crystal; symmetry; functional; result
Ca1 Mg2 O7 Ti2; Imm2; r2SCAN; "distance between the nearest titanium and oxygen atoms 1.79 Å; distance between the nearest magnesium and oxygen atoms 1.99 Å; distance between the nearest calcium and oxygen atoms 2.43 Å"
Ag2 F6 Pd1 Zn1; P21/c; r2SCAN; "distance between the nearest zinc and fluorine atoms 1.93 Å; distance between the nearest palladium and fluorine atoms 1.97 Å; distance between the nearest silver and fluorine atoms 2.33 Å"